Simulation summary

Calculations on the point defect Si(As) (site 3 of 5) in Al2As5B4P (Cm, #8) (substitution level 1/15) with r2SCAN yield an energy of substitution of 0.57 eV.
Calculations on lutetium oxyselenide (P63/mmc, #194) with r2SCAN yield a formation energy from the elements of -3.36 eV atom⁻¹.
With r2SCAN, we obtain for Y4PdGa12 (Im-3m) (remark: doubtful) a mean density of states in a window of roughly ±0.4 eV centred on EF of 0.234 states/eV per atom.
Calculations on the (100) surface of InPO4 (I-4) (5.2 Å film) with PBEsol yield a surface energy of 0.30 J/m2.
With HSE06, we obtain for the point defect Ga(Ge) (site 1 of 3) in Ge4Ni3PdSr2 (C222, #21) (substitution level 1/12) a mean density of states in a window of roughly ±0.4 eV centred on EF of 0.428 states/eV per atom.
With r2SCAN+rVV10, we obtain for the neutral point defect V(Ga) (site 2 of 2) in ordered In0.5Ga0.5N (Amm2, #38) (32 atoms per supercell) a net spin magnetization integrated over the cell of 3 μB and a max. atomic spin moment ms of 0.685 μB.
With PBEsol, we obtain for the (100) surface of ZrFe4Si2 (P42/mnm) (6.8 Å film) a surface energy of 2.92 J/m2.
With MACE-MPA-0 (machine-learned potential), we obtain for LaPdAgSn2 (P4/nmm) a minimum optical phonon frequency ω_min at the Γ point (imaginary modes negative) of 36.51 cm-1.
With PBEsol, we obtain for a (100) film of LaTi2Ga4 (about 14 Å thick (on the ordered crystal's own axes), with In for the outermost Ga) a mean nearest-neighbour distance of 2.748 angstrom, a separation of the outermost nuclei along the surface normal of 13.44 angstrom and a first-neighbor distance from a substitutional site to the film's host atoms of 2.895 angstrom.
With LDA, we obtain for NaCl-type neptunium monosulfide (1 1 0) (9.6 Å thick film) an electron work function of 3.01 eV.
With HSE06, we obtain for the neutral point defect Zn(i) in As3CdCsZn3 (Pmm2, #25) (32 atoms per supercell) a theoretical energy gap between occupied and unoccupied states of 0.000 eV.
With PBEsol, we obtain for AuAg3In (R3m) a mean density of states in a window of roughly ±0.2 eV centred on EF of 0.281 states/eV per atom.
With PBEsol, we obtain for GeNaP (11-20) (P63mc, #186) (5.4 Å thick film) a surface energy of 0.54 J/m2.
Calculations on AgNi2Pd3V6 (C2/m, #12) with HSE06 yield an average volume per atom of 13.2 A^3/atom.
Calculations on the point defect Zr(La) in LaPt2Y (Amm2, #38) (substitution level 1/6) with optB88-vdW (remark: doubtful: it includes the strain energy of another functional's geometry) yield an energy of substitution of 0.44 eV.
Calculations on the point defect Pb(Bi) in BiPd6Zn (P4/mmm, #123) (substitution level 1/4) with TASK yield a mean density of states in a window of roughly ±0.4 eV centred on EF of 0.647 states/eV per atom.
With r2SCAN, we obtain for the neutral point defect V(P) (site 1 of 6) in ordered In0.5Al1.5BP3 (P1, #1) (24 atoms per supercell) a maximum host-atom displacement Δr_max of 0.518 angstrom.
With r2SCAN+SOC, we obtain for the (10-10) surface of Nb2Ru (P-3m1) (7.8 Å film) a mean density of states in a window of roughly ±0.2 eV centred on EF of 0.958 states/eV per atom.
Calculations on the (11-20) surface of MgZnIn (P-6m2) (6.9 Å film) with HSE06 yield an electron work function of 4.05 eV.
Calculations on the point defect Zr(Hf) in Hf2NbPd9 (P4/mmm, #123) (substitution level 1/4) with PBEsol+DMFT yield a maximum PM-phase persistent d-shell moment of 0.718 μB and a maximum instantaneous local moment of a d shell of 1.868 μB.
Calculations on RuTi3 (0 1 0) (Cmcm, #63) (4.4 Å thick film) with r2SCAN+rVV10+SOC yield an electron work function of 4.32 eV.
Calculations on Al substituting for Zn (next to 3 In and 6 La) in LaZnIn (P31m) (1 in 9) with vdW-DF3-opt1 (remark: doubtful: it includes the strain energy of another functional's geometry) yield an energy of substitution of -0.05 eV.
With PBEsol, we obtain for ordered ZnSn0.5Si0.5As2 (I-42m, #121) a formation energy from the elements of -0.15 eV atom⁻¹.
With rev-vdW-DF2, we obtain for an isolated sheet of PtS10Sn4 (C2/m, #12) (1 ML) a harmonic mean of the directional hole effective masses of 0.723 m_e.